DFT results

[PBE] orthorhombic TaW (Cmmm): density ρ = 17.77 g/cm3, mean nearest-neighbour distance = 2.791 Å, unit-cell parameter a = 3.241 Å, lattice constant b = 4.628 Å, unit-cell parameter c = 4.544 Å, minimum distance from W to any other atom = 2.791 Å
[r2SCAN+D3(BJ)+SOC] beta-Sn3N4 (P63/m), started as P63: formation energy from the elements = 0.17 eV/atom
[vdW-DF] Cr2Fe2C (P4/mmm) (remark: doubtful): density of electronic states g(E) within roughly 0.2 eV on either side of the Fermi level = 0.931 states/eV per atom
[PBEsol] In2Ga2AlN5 (R3m): calculated band gap = 0.47 eV
[WC] tetragonal calcium dihydride (P4_2/mnm) (remark: doubtful: it includes the strain energy of another functional's geometry): ΔE (vs. Pnma phase) = 157.1 meV atom⁻¹
[PBE] rhombohedral PbSb2Ti (R3m), -3.6% axial strain along [0001] at fixed cross-section (remark: without LO-TO splitting): highest-frequency Γ mode without LO–TO splitting = 250 cm⁻¹
[PBE] tetragonal Ge5N8Si (I-4), (001)-plane biaxial strain: -1.5% (remark: doubtful): E(ε) − E(0) = 4.105 meV atom⁻¹
[LDA] C54 titanium disilicide (Fddd): density of electronic states g(E) within roughly 0.2 eV on either side of the Fermi level = 0.362 states/eV per atom
[LDA] hexagonal hafnium(III) nitride (P6_3/mmc): density of electronic states g(E) within roughly 0.2 eV on either side of the Fermi level = 0.247 states/eV per atom
[AM05] MnFe2Pd9 (P4/mmm), on the lattice of MnFe2Ni9: net magnetic moment μ = 1.01 Bohr magnetons per atom
[r2SCAN] tetragonal Li6O8SiW (P-42m) (remark: doubtful: it includes the strain energy of another functional's geometry): formation energy from the elements = -2.11 eV/atom
[PBEsol] monoclinic As3Ga3InSb (Cm), +3% uniaxial strain parallel to [001]: calculated band gap = 0.00 eV
[SevenNet-l3i5 (machine-learned potential)] monoclinic PdPt3Si4 (Pm), (100)-plane biaxial strain: +3.6%: mean atomic volume = 15.9 Å³/atom
[PBEsol] trigonal MoO9W2 (P-3m1), +1.5% uniaxial strain parallel to [0001]: mean atomic volume = 13.7 Å³/atom
[PET-OMAD-S (machine-learned potential)] SiC (P63/mmc): C44 = 88.18 GPa
[PBEsol] monoclinic Ge2Si4VW2 (C2/m): formation energy from the elements = -0.34 eV/atom
[PBE] TaAl (C2/m): mean atomic volume = 17.0 Å³/atom
[revPBE] cubic AlAuFeMn (F-43m) (remark: doubtful): density of electronic states g(E) within roughly 0.2 eV on either side of the Fermi level = 0.384 states/eV per atom, spin polarisation in the vicinity of the Fermi level = 57.39 %
[PBE] Mg2TiSnO6 (R3): mean atomic volume = 11.1 Å³/atom
[PBE] NbV2WSi8 (Pmmm), at 4 GPa: unit-cell parameter a = 3.172 Å, lattice constant b = 6.365 Å, unit-cell parameter c = 7.885 Å, density ρ = 6.293 g/cm3, mean nearest-neighbour distance = 2.556 Å, shortest Si–neighbor distance in the first coordination shell = 2.494 Å
[PBE] hexagonal Be2ClN2Y (P-6m2), (0001)-plane biaxial strain: -0.8%: calculated min. direct gap = 1.542 eV
[rev-vdW-DF2] rhombohedral C4GeSi3Sn2 (R3m), under an applied pressure of 4.5 GPa: volume change = -4.541 %
[PBE] rhombohedral AlBiSe3 (R-3c), cell parameters taken from YAlSe3 (remark: doubtful): density of electronic states g(E) within roughly 0.2 eV on either side of the Fermi level = 0.099 states/eV per atom
[PBE] BaSnN2C2S2Cl2 (Pm), +1.6% biaxial strain in the (001) plane: calculated min. direct gap = 2.813 eV